First-principles data

crystal	symmetry	case	theory	remark	result
GeSi4(100) slab	C2/m	11.3-Å-thick slab passivated with hydrogen	SevenNet-l3i5 (machine-learned potential)	-	surface energy relative to the bulk and H2 molecules 0.270 J/m²
CoCu	P2/m	(001) surface, 18.2 Å film	r2SCAN	-	density of states within about 0.2 eV of the Fermi level 0.506 states/eV per atom; spin polarisation near the Fermi level -42.89 %; largest spin moment on one atom 1.940 μB
BaPd2As2	P4/mmm	-	PBEsol	-	density of states within about 0.4 eV of the Fermi level 0.527 states/eV per atom
VSSe	P63mc	-	MACE-MPA-0 (machine-learned potential)	doubtful: it includes the strain energy of another functional's geometry	formation energy -0.8 eV per atom